First-principles data

r2SCAN run on a-In–Ga–Zn–O with cation ratio In:Ga:Zn = 3:2:1, O atom (bonded to 1 Ga and 2 Zn; 3.81 Å from the defect) at an O vacancy holding one H (charge -1; as H on metal; the missing O was bonded to 2 In and 1 Ga; nearest metals Ga at 1.7 Å, In at 1.8 Å, In at 2.2 Å, Ga at 3.1 Å and Ga at 3.4 Å) (remark: not checked against measurements; a learned potential made the glass; it may ionize in a larger cell; metals trap two of the electrons, and in HSE06 such forms are almost never as stable as charge +1; without the cell's charged background, about 0.2 eV higher per unit of positive charge; with the core hole its sign may differ) finished: initial-state O 1s core-level binding energy shift relative to the O average in the defect-free film = -0.35 eV, defect-induced initial-state shift in the O 1s binding energy of the same atom = -0.15 eV
PBEsol run on layered hexagonal (held flat) ZnO with Li on 4.17% of the cation sites and B on 4.17% of the cation sites, stress-free, one quasi-random Zn44Li2B2O48 cell (remark: not checked against measurements) finished: a = 3.350 Å, cell parameter c = 4.585 Å
PBEsol ΔSCF on r²SCAN geometries run on monoclinic ZrO₂ (space group P2₁/c, no. 14), Ga(Zr)–C(O) center, charge +3, on the O site with 3 Zr at 2.05 to 2.16 Å, atom: O with 1 C at 1.28 Å and 2 Zr at 2.17 to 2.43 Å, 1.3 Å from the defect (remark: such values missed their lab check) finished: oxygen 1s core-electron binding energy minus its value at the same site in the defect-free lattice = 3.26 eV, ΔEB(O 1s) relative to the perfect-crystal O site average = 3.04 eV
HSE06 on r²SCAN geometries run on amorphous-phase InGaZnO₄, In atom (neighbours O at 2.13, 2.18, 2.20 and 2.33 Å; nearest metal Zn at 3.07 Å; 2.33 Å from the defect) with the most spin in its sphere at an O vacancy with one H 2.5 Å away (charge 0; as H on metal; the missing O was bonded to 2 In and 2 Zn; the metals nearest to the vacant site are In at 2.3 Å, Zn at 2.4 Å, Zn at 2.4 Å, In at 2.8 Å and Zn at 2.9 Å) (remark: not checked against measurements; a learned potential made the glass; it may ionize in a larger cell; this method's Ga and In couplings were 30 to 70% too small in two measured radicals; the isotropic part lacks core polarization; this form is never the stable one in HSE06) finished: isotropic part of the ¹¹⁵In hyperfine tensor = 5976 MHz, ¹¹⁵In A-tensor principal value (smallest by absolute value) = 5938 MHz, middle eigenvalue of the In-115 hyperfine matrix (ordered by magnitude) = 5945 MHz, principal hyperfine parameter Aii of ¹¹⁵In (largest in magnitude) = 6044 MHz
HSE06//r²SCAN+rVV10 run on F-adsorbed Ge(100) (θ = 3.1 F/nm², clean starting surface: p(2×2), buckled dimers), 1.28 nm² slab cell (remark: r2SCAN+rVV10 missed its lab check on level shifts) finished: HOMO level of the slab's upper half relative to vacuum = -6.31 eV, LUMO energy of the top half of the slab with respect to the vacuum level = -5.21 eV
r²SCAN with a full core hole run on amorphous In-Ga-Zn oxide (In:Ga:Zn = 1:3:2), O atom (neighbours Ga at 1.83 Å (which has 4 O), Zn at 1.95 Å (4 O), Zn at 1.95 Å (4 O)), defect-free, quenched sample 5, 1 eV broadening, energy scale calibrated to ZnO's measured peak (remark: such values missed their lab check; a learned potential made the glass) finished: O K-edge absorption onset at a cross section of 0.25 Mb = 532.08 eV, O K-edge XAS centroid (528–548 eV) = 538.71 eV, O K-edge XAS peak position (1st of 3 peaks) = 534.5 eV, position of the 2nd of 3 oxygen K-edge absorption peaks = 537.6 eV, energy of the 3rd of 3 peaks in the O K-edge XAS spectrum = 544.5 eV
ωB97X-D3(BJ) run on gas-phase allyl/chloride exchange between (C5H5)Ni(C3H5) and SiCl₄, forming (C5H5)NiCl and SiCl₃CH₂CHCH₂ finished: r(Ni–C) of the reacting bond in the first reactant = 1.94 Å, Ni–C Mayer bond order in the first reactant (reacting bond) = 1.96, Hirshfeld charge of Ni in the first reactant = 0.10 e, Si–Cl bond length (reacting bond, second reactant) = 2.02 Å, Mayer bond order of the reacting Si-Cl bond in the second reactant = 1.25, q(Si) (Hirshfeld, second reactant) = 0.34 e
r2SCAN run on Hf_i in amorphous W₂C, inserted into the largest voids, then relaxed, average over sites (remark: this method missed its lab check; a learned potential made the glass; the glass settled further at some sites; other atoms move most in some hops; single hops understate the barrier to diffusion) finished: minimum single-hop barrier = 3.39 eV